| Formula | Space group | Method | Remark | Harmonic average of the effective mass of holes over crystal directions [mₑ] |
|---|---|---|---|---|
| HfZrO4 | P21/m | PBE | doubtful | 1.707 |
| HfZrSi₄N₈ | #6 | GFN1-xTB (tight binding) | doubtful | 3.422 |